Computed values

DFT (PBEsol) gives the (100) surface of CuBiOTe in P4/nmm (8.0 Å film) an ionization potential of 3.81 eV. DFT (PBEsol) predicts that the (110) surface of 3C-SiC in F-43m (13.9 Å film, hydrogen-capped) has an ionization potential of 5.06 eV. HSEsol predicts that a freestanding sheet of WMoS₄ (remark: doubtful: the step to a band edge, which was taken from another method's bands, may not hold here) has an ionization potential of 6.12 eV. In experiments on SnO (P4/nmm), the ionisation energy is 4.65 eV (film, p-type, measured in air, photoelectron spectroscopy in air). PBE+D3(BJ) gives a freestanding sheet of alpha-SnO in P4/nmm (3 layers) an ionization potential of 4.28 eV. PBE+D4 gives the (11-20) surface of BAlAsBi in R3m (7.9 Å film) an ionization potential of 4.62 eV. RPBE gives CdHgSeTe(112̄0) surface in R3m (4.5 Å film) an ionization potential of 5.25 eV. r2SCAN+D3(BJ) gives a freestanding sheet of CdCl₂ in R3̄m (5 layers) an ionization potential of 8.30 eV. DFT-LDA predicts that Zn₂SSe(112̄0) surface in R3m (3.9 Å film) has an ionization potential of 5.93 eV. DFT (PBE) gives Li₂BaSi(100) surface in Pmmn (9.3 Å film) an ionization potential of 3.01 eV. HSE06 hybrid DFT gives HfTiO₄(100) surface in Pmma (7.8 Å film) an ionization potential of 7.83 eV. DFT (PBEsol) predicts that Zn₅S₄Te(100) surface in I4̄m2 (5.9 Å film) has an ionization potential of 5.02 eV. DFT-LDA gives a sheet of Al2TeSe (remark: doubtful) an ionization potential of 5.20 eV.